DFT results

We ran r2SCAN+rVV10 on P63/mmc Zr(10-10) on P21 HfZrO4(001) [ferroelectric hafnia (100)] and found that its minimum distance across the interface d$_{min}$ is 2.06 Å and its interface dipole barrier is -0.35 eV.
When Si (111) covered by WC is calculated with r2SCAN, the interface energy is 2.45 J/m^2.
When Pm-3m TaIr3(110) on Immm Nb3B4(001) is calculated with r2SCAN+rVV10, the work of separation (WoS) is 5.07 J/m^2, the minimum distance across the interface d$_{min}$ is 2.38 Å and the work function of TaIr$_{3}$ minus that of Nb$_{3}$B$_{4}$ is 0.59 eV.
We ran r2SCAN+rVV10 with HSE06 band edges on RuAl(110) on NaF(110) (rock salt structure) and found that its n-type Schottky barrier is 3.07 eV.
We ran r2SCAN on Al in place of Ge or Si at the interface of Si0.5Ge0.5 on Ge(001) (1.55×10¹⁴ per cm²) (remark: the alloy is an ordered stand-in) and found that its energy of the substitutional solute deep inside the Ge region, relative to the primary interface site is -0.03 eV, its E(Ge site, 6th atomic layer of Ge) − E(main interface site) is -0.02 eV, its substitutional impurity energy in the third atomic plane of germanium, referenced to the principal interface site is 0.00 eV, its energy for Ge-site substitution in the second atomic layer of Ge with respect to the main interfacial site is 0.01 eV, its energy difference ΔE for Ge-site substitution in the first Ge atomic layer, measured from the main interface site is 0.09 eV and its relative energy E$_{rel}$ at the germanium site in the 1st atomic plane of Si$_{0.5}$Ge$_{0.5}$ (main interface site taken as zero) is 0.10 eV.
When Sc3In on 4H-SiC(0001) is calculated with r2SCAN with HSE06 band edges (remark: this method failed its lab check), the n-type Schottky barrier is 0.62 eV and the p-type Schottky barrier is 2.51 eV.
When the BaTi0.75Sn0.25O3/KSb0.5Ta0.5O3 heterojunction, (001) orientation, at the in-plane lattice constant of BaTi0.75Sn0.25O3 is calculated with a dielectric-dependent hybrid+SOC, the hole barrier from BaTi0.75Sn0.25O3 into KSb0.5Ta0.5O3 is 0.220 eV, the calculated bandgap of BaTi0.75Sn0.25O3 is 3.471 eV and the calculated bandgap of KSb0.5Ta0.5O3 is 4.678 eV.
We ran r2SCAN on GaN (000$\bar{1}$) covered by RhSi and found that its interface energy is 1.15 J/m^2.
We ran r2SCAN+rVV10 on monoclinic NbSb$_{2}$ (001) deposited on cubic GaAs (100) and found that its minimum distance across the interface d$_{min}$ is 2.46 Å.
When AlGaN$_{2}$ (0001) covered by Pd$_{2}$Ge is calculated with r2SCAN with HSE06 band edges (remark: this method failed its lab check), the n-type Schottky barrier is 1.98 eV and the p-type Schottky barrier is 2.20 eV.
We ran r2SCAN with HSE06 band edges on H-terminated diamond (111) covered by Zn (remark: this method failed its lab check) and found that its n-type Schottky barrier is 4.78 eV and its p-type Schottky barrier is 0.52 eV.
We ran r2SCAN+rVV10 on tetragonal Sr$_{2}$Nb$_{5}$O$_{9}$ (001) deposited on cubic ZnSe (110) and found that its minimum distance across the interface d$_{min}$ is 1.98 Å and its interface dipole barrier is -1.84 eV.
When hexagonal TaSi$_{2}$ (10$\bar{1}$0) on a monoclinic ZrSe$_{3}$ (001) substrate is calculated with r2SCAN+rVV10 with HSE06 band edges (remark: this method failed a lab check: a barrier's change between two metals on one substrate), the n-type Schottky barrier is 0.21 eV and the p-type Schottky barrier is 0.74 eV.
We ran r2SCAN+rVV10 with HSE06 band edges on monoclinic Ba$_{3}$P$_{14}$ (010) covered by tetragonal Ca$_{4}$As$_{2}$O (001) and found that its hole barrier from Ca$_{4}$As$_{2}$O into Ba$_{3}$P$_{14}$ is 0.59 eV and its electron barrier from Ba$_{3}$P$_{14}$ into Ca$_{4}$As$_{2}$O is 0.01 eV.
When the crystalline NbN–amorphous HfO$_{2}$ interface, interfacial oxygen 7 nm⁻² is calculated with r2SCAN (remark: a learned potential made the glass; this method failed its lab check), the effective work function of the metal on the dielectric is 5.186 eV.
When the GaN/amorphous Si$_{0.2}$Ge$_{0.8}$O$_{2}$ interface is calculated with dielectric-dependent PBE0 (remark: a learned potential made the glass), the calculated band gap of the dielectric is 7.137 eV.
When P-4m2 AlInP2(100) [zincblende (110)] on P-4m2 InGaP2(112) [zincblende (110)], fit 3 is calculated with r2SCAN+rVV10 with HSE06 band edges (remark: not checked against measurements), the hole barrier from AlInP$_{2}$ into InGaP$_{2}$ is -0.26 eV and the electron barrier from InGaP$_{2}$ into AlInP$_{2}$ is 0.15 eV.
When hexagonal Dy (10$\bar{1}$1) deposited on orthorhombic InGaN$_{2}$ (010) [wurtzite (10-10)] is calculated with r2SCAN+rVV10 (remark: this method failed a lab check: work of separation), the work of separation (WoS) is 3.20 J/m^2.
When Sb (0001) in contact with MgWO$_{4}$ ($\bar{1}$11) is calculated with r2SCAN+rVV10 (remark: this method failed a lab check: a work of adhesion's change between two substrates), the interfacial cleavage energy is 0.28 J/m^2, the W$_{ad}$ (capped at 2γ_metal) is 0.28 J/m^2 and the angle of contact is 95 °.
We ran r2SCAN+rVV10 on cubic ZnTe (110) covered by chalcopyrite CuInTe$_{2}$ (110) and found that its hole barrier from CuInTe$_{2}$ into ZnTe is 0.53 eV.
When I41/amd Sn(110) on Fm-3m Rb2O(111) is calculated with r2SCAN+rVV10, the minimum distance across the interface d$_{min}$ is 3.83 Å and the interface dipole barrier is 2.90 eV.
When Re (0001) in contact with B-terminated W$_{2}$B (001) is calculated with r2SCAN+rVV10, the interfacial cleavage energy is 5.31 J/m^2, the W$_{ad}$ (capped at 2γ_metal) is 5.31 J/m^2, the angle of contact is 49 ° and the interlayer distance at the interface is 1.48 Å.
When the 4H-SiC/amorphous Hf$_{0.8}$Sr$_{0.2}$O$_{1.31}$N$_{0.33}$ interface is calculated with r2SCAN with hybrid band edges (remark: a learned potential made the glass; this method failed a lab check: barrier for electrons), the electron barrier from 4H-SiC into Hf$_{0.8}$Sr$_{0.2}$O$_{1.31}$N$_{0.33}$ is 0.457 eV.
When rhombohedral NaYS$_{2}$ (10$\bar{1}$1) covered by monoclinic SrSiO$_{3}$ (11$\bar{1}$) is calculated with r2SCAN+rVV10 with HSE06 band edges, the hole barrier from SrSiO$_{3}$ into NaYS$_{2}$ is -1.99 eV and the electron barrier from NaYS$_{2}$ into SrSiO$_{3}$ is 1.29 eV.
We ran r2SCAN+rVV10 with HSE06 band edges on hexagonal WS$_{2}$ (0001) covered by cubic GaAs (110) and found that its hole barrier from GaAs into WS$_{2}$ is 0.27 eV and its electron barrier from WS$_{2}$ into GaAs is 0.08 eV.
When the 1L MoS$_{2}$/amorphous Zr$_{0.8}$Sr$_{0.2}$O$_{1.8}$ interface is calculated with dielectric-dependent PBE0 (remark: a learned potential made the glass; this method failed its lab check), the calculated band gap of the dielectric is 5.827 eV.
We ran r2SCAN+rVV10 on I-42d CuInSe2(103) on P63/mmc LiNbO2(0001) and found that its work of separation (WoS) is 0.78 J/m^2, its minimum distance across the interface d$_{min}$ is 2.60 Å and its interface dipole barrier is 3.52 eV.
We ran r2SCAN+rVV10 on F-43m ZnS(110) on P4mm PbTiO3(100) and found that its work of separation (WoS) is 0.74 J/m^2, its minimum distance across the interface d$_{min}$ is 2.04 Å and its interface dipole barrier is 1.13 eV.
When 3C-SiC (100) covered by YPb$_{3}$ is calculated with r2SCAN with HSE06 band edges (remark: this method failed its lab check), the n-type Schottky barrier is 0.37 eV and the p-type Schottky barrier is 1.85 eV.
We ran r2SCAN on GaSb (100) covered by VSb$_{2}$ and found that its interface energy is 0.53 J/m^2.
We ran HSE06+SOC on the In$_{0.125}$Ga$_{0.875}$As$_{0.3125}$Sb$_{0.6875}$/In$_{0.25}$Al$_{0.75}$As$_{0.5625}$Sb$_{0.4375}$ heterojunction, (001) orientation, at the in-plane lattice constant of InP and found that its electron barrier from In$_{0.125}$Ga$_{0.875}$As$_{0.3125}$Sb$_{0.6875}$ into In$_{0.25}$Al$_{0.75}$As$_{0.5625}$Sb$_{0.4375}$ is 0.418 eV, its hole barrier from In$_{0.125}$Ga$_{0.875}$As$_{0.3125}$Sb$_{0.6875}$ into In$_{0.25}$Al$_{0.75}$As$_{0.5625}$Sb$_{0.4375}$ is 0.572 eV, its calculated bandgap of In$_{0.125}$Ga$_{0.875}$As$_{0.3125}$Sb$_{0.6875}$ is 0.498 eV and its calculated bandgap of In$_{0.25}$Al$_{0.75}$As$_{0.5625}$Sb$_{0.4375}$ is 1.488 eV.
We ran r2SCAN on Ni3Ge on InAlAs2(001) and found that its interface energy is 1.19 J/m^2.